rSCAN run on Nb2Co2SnPb in P-4m2 (remark: doubtful: it includes the strain energy of another functional's geometry) finished: excess enthalpy over a mechanical mixture of F-43m NbCoSn and F-43m NbCoPb = 0.998 meV/atom
rSCAN run on Nb4Co4Sn3Pb in P-43m (remark: doubtful: it includes the strain energy of another functional's geometry) finished: excess enthalpy over a mechanical mixture of F-43m NbCoSn and F-43m NbCoPb = 0.828 meV/atom